Simulation summary

Compound; Case; Functional; Remark; Result
indium gallium oxide (amorphous, 1 In per 2 Ga); "O atom (bonded to 1 In and 2 Ga; 3.44 Å from the defect) at an O vacancy (charge 0; the missing O was bonded to 3 In and 1 Ga; nearest metals Ga at 1.8 Å, In at 2.0 Å, In at 2.0 Å, In at 2.8 Å and In at 3.6 Å)"; r2SCAN; "not checked against measurements; a learned potential made the glass; with the core hole its sign may differ"; "initial-state contribution to the O 1s binding energy shift from the average over O atoms in the defect-free film -0.13 eV; initial-state contribution to the O 1s binding energy shift, referenced to the same atom with no defect present 0.03 eV"
(100) silicon substrate, originally bare with buckled dimers in a p(2×2) pattern, that has taken up 1.7 × 10¹⁴ HBr/cm²; recoil ejection of H from the surface, H knocked outward at 0° to the surface normal, starting 0.64 Å below the highest atom, 1 H-Si bond to the substrate, 1.18 nm² supercell at 0 K; r2SCAN molecular dynamics; this method missed its lab check on differences between elements' cohesive energies; "threshold recoil energy 3.60 eV; Eth(recoil)/E_removal(frozen atoms) 1.03"
(100) LiF surface; ligand transfer F* + Al(CH3)2(OCH3) → OCH3* + AlF(CH3)2, which hands OCH3 to a top Li atom (originally bonded to 5 F), 1.18 nm² surface cell; ωB97M-V//r2SCAN+rVV10; "r2SCAN+rVV10 missed its lab check on barriers; a lower path may exist"; "activation energy Ea, referenced to the adsorbed state 1.39 eV; saddle-point energy relative to the separated reactants -0.10 eV; reverse activation energy from the adsorbed products 0.83 eV; overall activation energy with desorption included, taken as the largest climb from any state to a later one 1.90 eV"
H loss from cyclo[CCCH2CH2CCCH2CH2]* to the surface, giving cyclo[CCCH2CH2CCCH2CH]* + H*, on Ir(100); -; RPBE//rev-vdW-DF2; not checked against measurements; ΔE_rxn (species adsorbed separately) -0.09 eV
a bilayer of GaSe-type GaInTe2 (Te-In-Ga-Te from the bottom) on GaSe-type GaInTe2 (Te-Ga-In-Te from the bottom) in AbbA BccB stacking; sites lettered from the bottom, anions in capitals; rev-vdW-DF2; not checked against measurements; "valence band maximum with respect to the top-surface vacuum level -5.161 eV; conduction-band minimum (CBM) measured from the upper-surface vacuum level -4.367 eV"
thermal ALD of Ni on Ni(111) from Ni(Me-amd)2, then AlH3(N(CH3)3); doses: 10 Pa for 2 s then 100 Pa for 10 s, with 5 s purges, Me-amd: N,N'-dimethylacetamidinate; a mean-field microkinetic model on r2SCAN+rVV10//rev-vdW-DF2 (worse than guessing on published processes); "this model missed its lab check; the model has no sink for the precursor's carbon, so any that stays limits growth; the cycles deposit an excess of the co-reactant's metal, with solid NiAl favoured; the co-reactant alone keeps depositing its own metal"; net number of Ni atoms deposited per unit area per cycle at 100 °C 0.00 atoms/nm²
α-AlF3(01-12) at its sixfold site; ligand transfer F* + SiHCl(CH3)2 → Cl* + SiHF(CH3)2, which hands Cl to a top Al atom (originally bonded to 6 F), 1.92 nm² cell; rev-vdW-DF2//r2SCAN+rVV10; not checked against measurements; "ΔE of the deepest bound state found vs. the separated reactants -1.46 eV; reaction energy from the strongest-bound state located to the separated products 1.44 eV"
amorphous In2O3 (a-In2O3); "O atom (bonded to 3 In; 3.60 Å from the defect) at interstitial H (charge +1; as a hydroxyl; nearest metals In at 2.4 Å, In at 2.7 Å, In at 2.8 Å, In at 2.9 Å and In at 3.7 Å)"; HSE06 on r2SCAN geometries; "such values missed their lab check; a learned potential made the glass"; C_Q(¹⁷O) 6.66 MHz
α-phase Al2O3(0001) surface after hydroxylation, with an areal density of bridging OH of 15.3 nm⁻²; "reaction O-AlEt2* + O3 → O-AlEt(OOOEt)* (oxidant's insertion; following O-H* + AlEt3 → O-AlEt2* + C2H6; the grafted Al is bonded to one O and one OH of the surface), 1.37 nm² surface cell"; r2SCAN+rVV10; "an electron probably moves on adsorption; the surface has already gained unpaired spins"; ΔZPE_ads before reaction 0.00 eV
Si(001)/SiO2/ZrO2 stack; "O atom (bonded to 2 Si at 1.62 to 1.69 Å with an angle of 140°; 3.4 Å from the defect's centre; 1.0 Å into the amorphous SiO2 from the Si/SiO2 interface at the channel's upper face) at a Si dangling bond (backed by three Si) (charge -1; 0.2 Å into the Si from the Si/SiO2 interface at the channel's upper face) in a stack"; PBEsol ΔSCF on HSE06 geometries; "atoms' shifts narrowly missed their lab check; one small model of the interface"; "O 1s core-level shift relative to the same atom in the defect-free structure -0.44 eV; O 1s ΔBE, initial-state part (with defect minus without, same atom) -0.44 eV; O 1s chemical shift due to final-state effects, relative to the same atom in the defect-free system 0.00 eV"
α-cristobalite SiO2(101) slab with single (Q3) silanols at a coverage of 4.9 nm⁻²; "N atom (in C4H13N2O3Si; bonded to 2 C and Si; accepting an H bond from O) of the adsorbed product of the step O-SiH(NMe2)2* + O3 → O-Si(NMe2)2(OOOH)* (earlier: SiH(NMe2)3 binds at O-H and loses NMe2 as HNMe2), adsorbed at an areal density of 0.61/nm²"; r2SCAN ΔSCF on r2SCAN+rVV10 geometries; "not checked against measurements; the product may have lower forms"; "N 1s BE shift relative to N coordinated to 2 C and one Si in tris(dimethylamino)silane (TDMAS) vapor 0.86 eV; initial-state component of the N 1s chemical shift with respect to N with one Si and 2 C neighbours in tris(dimethylamino)silane vapour 1.58 eV; final-state contribution to the N 1s core-level shift vs. N bonded to 2 C and Si in gas-phase SiH(NMe2)3 -0.72 eV"
clean (-111) face of ZrO2 in the monoclinic phase; "C atom (in C4H10N; bonded to 2 H, N and C; one of 2 alike) of reacted Ta(NtBu)(NEt2)3 (split into C12H29N3Ta (on O and Zr) and C4H10N (on Zr)), adsorbed at an areal density of 0.56/nm²"; PBEsol ΔSCF on r2SCAN+rVV10 geometries; "not checked against measurements; other products may be lower"; core-level C 1s binding-energy shift (relative to C bonded to 2 H, N and C in gaseous Ta(NtBu)(NEt2)3, a mean over 6 such atoms) -0.66 eV
Mo diffusion in bulk hcp Ru; -; RPBE; the same calculation in r2SCAN missed its lab check; Qd, including any defect formation 4.90 eV
InP; hydrogen–vacancy complex (H(i)–Va(P)), charge +1, spin 1/2, about Cs symmetry, nucleus: P with 4 In at 2.54 to 2.56 Å, 2.56 Å from the atom with the most spin, mean of 2 alike; HSE06; "this charge is never the stable one; the isotropic part lacks core polarization"; "³¹P Fermi contact hyperfine constant 126 MHz; ³¹P anisotropic hyperfine coupling constant b (A∥ = a + 2b) 22.6 MHz"
indium gallium oxide (amorphous, 1 In per 1 Ga); O atom (bonded to 3 In and 1 Ga at 1.93 to 2.33 Å), pristine structure from quench run 7; r2SCAN with semicore states; "such values missed their lab check; a learned potential made the glass"; C_Q(¹⁷O) 2.89 MHz
gas-phase silylation Ti(CH3)2Cp2 + Si2H6 → Ti(SiH3)(CH3)Cp2 + SiH3CH3; -; PW6B95-D3(BJ)//ωB97X-D3(BJ); "not checked against measurements; part of the path wasn't followed, so the barrier may be higher"; activation enthalpy at 298 K relative to the separated reactants on the singlet surface 175.0 kJ/mol